Within GGA-PBEsol, NdTaO4 (P2/c) is found to have an average distance between Nd and its 8 nearest neighbours of 2.435 Å.